Simulation summary

- CdAg2TiS4 (I-4), on the lattice of MgAg2TiS4: RS-DDH+SOC theoretical electronic band gap 2.0 eV
- CdTiTeO6 (P312): HSE06 theoretical min. direct gap 4.367 eV